According to PBEsol+SOC, an Ir$_{Zr}$ center in ZrSiO$_4$ (I4$_1$/amd) (on 1 of 6 sublattice sites) (remark: doubtful: the moment doesn't fit the electron count, so bands are partly filled on this k-mesh) has a total spin moment m$_s$ of the cell of 0.867 μ_B, a max. atomic spin moment m$_s$ of 0.556 μ_B and a maximum absolute site-resolved orbital moment m$_{orb}$ of 0.338 μ_B.
At the r²SCAN level, a neutral V$_{O}$ center in FeRhCa$_3$O$_6$ (R$\bar{3}$c) (44 atoms/cell) shows a total spin moment m$_s$ of the cell of 20 μ_B and a max. atomic spin moment m$_s$ of 3.935 μ_B.